Calculated properties

## zinc-blende InAs [F-43m]
HSE06 results
theoretical least direct gap: 0.43 eV
expt.: band gap = 0.35 eV (bulk)

## Li4TaNb3O12 [R3]
r2SCAN results
density: 5.34 g/cm³
energy above competing phases: 1 meV/atom
cohesive energy: 6.22 eV/atom

## film of titanium aluminide (101) on Hf-terminated strontium hafnate (101) (orthorhombic perovskite type)
r2SCAN+rVV10 with HSE06 band edges results
electron barrier: 1.78 eV

## cubic indium arsenide (110)/cubic rubidium hexachlorotellurate (110) heterostructure
r2SCAN+rVV10 with HSE06 band edges results
valence offset (film less substrate): 2.25 eV
conduction offset (film less substrate): -0.531 eV